Computed values

## sphalerite (zinc sulfide), biaxially strained by -3% in the (111) plane, cell otherwise fixed
HSE06 results
computed bandgap energy: 3.59 eV
experiment: unstrained ZnS (β, F-43m): band gap = 3.6 eV (0 K)

## NbAsP (P4/nmm, #129)
LDA results
computed bandgap energy: 0.00 eV

## Sr2ZnNAs (P21/m, #11), lattice fixed to that of Ba2ZnNAs
PBEsol results
computed bandgap energy: 0.33 eV

## TaMo5Rh2 (P-4m2, #115)
HSE06 results
computed bandgap energy: 0.00 eV

## Ga2S2Se (Imm2, #44)
LDA results
computed bandgap energy: 0.48 eV

## AgTaF6 (silver hexafluorotantalate) (P42/mcm, #132)
PBEsol results
computed bandgap energy: 3.40 eV

## GeGa2Te4 (R-3m)
r²SCAN+rVV10 results
computed bandgap energy: 0.00 eV

## YIn2BiSeS3 (Pm, #6)
HLE17 results
remark: doubtful: the cells may differ in a second way, such as a distortion that only some of them made, so their differences needn't come from the stated change
computed bandgap energy: 1.48 eV